At the DFT-PBEsol level, TiHf (P4/mmm) shows a DOS within ~0.2 eV of EF of 1.835 states/eV per atom and an average Fermi velocity of 3.219 10⁵ m/s.
At the SCAN level, the manganese iridium cobalt germanide MnIrCoGe (F4̄3m) (12 GPa) shows a DOS within ~0.2 eV of EF of 0.234 states/eV per atom, an average Fermi velocity of 6.166 10⁵ m/s, a spin polarisation near the Fermi level of 97.03 % and a highest spin moment of any atom of 3.414 μ_B.
At the DFT-HSE06 level, Y2Co3Al (R-3m) shows a DOS within ~0.2 eV of EF of 0.327 states/eV per atom.
According to DFT-PBEsol, the Mg-La-Ag-In compound MgLaAgIn (F4̄3m) has a DOS within ~0.2 eV of EF of 0.435 states/eV per atom, an average Fermi velocity of 6.368 10⁵ m/s, a Hill-averaged shear modulus GH of 20.86 GPa, a Hill Young's modulus EH of 56.12 GPa, an elastic modulus C11 of 80.28 GPa and an elastic modulus C12 of 50.46 GPa.
According to HISS, the vanadium nickel silicide V₂NiSi (P4/mmm) has a DOS within ~0.2 eV of EF of 0.522 states/eV per atom and an average Fermi velocity of 4.904 10⁵ m/s.
At the MS-B86bl level, cubic perovskite strontium ferrate(IV) shows a DOS within ~0.2 eV of EF of 0.207 states/eV per atom, a spin polarisation near the Fermi level of -17.52 % and a highest spin moment of any atom of 3.104 μ_B. In the lab, it shows an ordered moment of 2.7 μB (cubic perovskite, for Fe, 77 K, stoichiometric, helical order).
According to DFT-HSE06, the Zr-Ti-Ta-Mo compound ZrTiTa₂Mo₆ (Amm2) ((001) in-plane biaxial strain of -1.5%, no out-of-plane cell relaxation) has a DOS within ~0.2 eV of EF of 0.658 states/eV per atom.
According to mBEEF, CFe₂Si₂Y₂ (C2/m) has a DOS within ~0.2 eV of EF of 0.431 states/eV per atom.